DFT results

Task: estimate the LDA on r2SCAN+rVV10 geometries result for the TiN/o-ZrO$_{2}$/TiN stack in short circuit ((001)-oriented Pca2_1 film, Ti-terminated (111) electrodes) (8 cation planes thick, rock-salt TiN strained to fit the film, abrupt single-domain model, polarization counted from cubic fluorite, with 1/2 O removed for each outermost cation at its top interface, at the bottom electrode) (remark: the same calculation in r2SCAN+rVV10 missed its lab check; a band edge is near the Fermi level in r2SCAN+rVV10, so carriers may spill into the film; electrons in the film probably pin an interface's barrier; includes any change in the interface's bonding).
Answer: ΔΦ$_{B}$ for electrons (P away from electrode − P toward electrode) 0.18 eV

Q: What does r²SCAN give for substitutional C on the Si site near the SiO$_{2}$/4H-SiC(11-20) interface (z = 2.1 Å into a-SiO$_{2}$ (z = 0 at interface 2), bonding neighbors: 4 O) (remark: one site in one model; includes a wider rearrangement of the stack; involves a charge that breaks a bond of the interface's own; the same calculation in HSE06 missed its lab check)?
A: The 0/-1 trap level above the valence band edge of 4H-SiC is 0.96 eV.